formula, case, theory, remark, mole fraction (at the temperature where the vapor pressure is 1 Torr)
gaseous InC8H18NO in the saturated vapor over solid In2(C6H12NO)2(Me)4 (C6H12NO has SMILES CC([O-])=NC(C)(C)C), "molecular crystal, space group P-1, hypothetical packing copied from the Al analogue", r2SCAN-D4//rev-vdW-DF2, "the same calculation in rev-vdW-DF2 missed its lab check on differences between like compounds; melting and decomposition are ignored; this method overstates metal-organics' vapor pressures, on average over tenfold", 0.23
gaseous Al2(NMe2)4(Me)2 in the saturated vapor over solid Al2(NMe2)4(Me)2, "P21/c molecular crystal, 4 f.u. per primitive unit cell, hypothetical packing using the Ga analogue as template, disorder reduced to one ordered configuration", PBE0-D4//rev-vdW-DF2, "the same calculation in rev-vdW-DF2 missed its lab check on differences between like compounds; melting and decomposition are ignored; this method overstates metal-organics' vapor pressures, on average over tenfold", 1
gaseous VC12H28O4 in the saturated vapor over solid V2(OiPr)8, "P-1 phase, molecular solid, 1 formula unit in each primitive cell", r2SCAN-D4//rev-vdW-DF2, "the same calculation in rev-vdW-DF2 missed its lab check on differences between like compounds; melting and decomposition are ignored; this method overstates metal-organics' vapor pressures, on average over tenfold", 1
gaseous ZnBr2 in the saturated vapor over solid ZnBr2, "framework structure, space group I41/acd, 16 formula units per primitive cell", r2SCAN-D4//rev-vdW-DF2, the same calculation in rev-vdW-DF2 missed its lab check on differences between like compounds; melting and decomposition are ignored, 0.97
gaseous TiC10H27N3Si in the saturated vapor over solid Ti2(C6H15NSi)2(NMe2)4 (C6H15NSi has SMILES CC[Si]([N-2])(CC)CC), "crystalline molecular solid, P21/c symmetry, primitive-cell Z = 2", rev-vdW-DF2, "this method missed its lab check on differences between like compounds; melting and decomposition are ignored; this method overstates metal-organics' vapor pressures, on average over tenfold; this functional's sublimation energies depend on the pseudopotentials", 2.2e-12
gaseous Ho(O2CtBu)3 in the saturated vapor over solid Ho(O2CtBu)3, "chain structure, space group P63/m, an ordered model of a disordered crystal", r2SCAN-D4//rev-vdW-DF2, "the same calculation in rev-vdW-DF2 missed its lab check on differences between like compounds; melting and decomposition are ignored; this method overstates metal-organics' vapor pressures, on average over tenfold; the volume may be wrong, to judge by measurements; a very soft mode may overstate the entropy and pressure", 0.84
gaseous Sn3(Me)6S3 in the saturated vapor over solid Sn3(Me)6S3, "molecular solid, space group P43212, 4 formula units in the primitive cell", rev-vdW-DF2, "this method missed its lab check on differences between like compounds; melting and decomposition are ignored; this method overstates metal-organics' vapor pressures, on average over tenfold; this functional's sublimation energies depend on the pseudopotentials", 1
gaseous MgC11H21NO3 in the saturated vapor over solid Mg2(dmamp)2(acac)2, "P-1 phase, molecular solid, 1 formula unit in each primitive cell", rev-vdW-DF2, "this method missed its lab check on differences between like compounds; melting and decomposition are ignored; this method overstates metal-organics' vapor pressures, on average over tenfold; this functional's sublimation energies depend on the pseudopotentials", 7.1e-07
gaseous CuC10H19N2 in the saturated vapor over solid Cu2(C10H19N2)2 (C10H19N2 has SMILES CC(C)(C)N=C1CCC(C)(C)[N-]1), "crystalline molecular solid, P21/c symmetry, primitive-cell Z = 2", r2SCAN-D4//rev-vdW-DF2, "the same calculation in rev-vdW-DF2 missed its lab check on differences between like compounds; melting and decomposition are ignored; this method overstates metal-organics' vapor pressures, on average over tenfold", 3.2e-20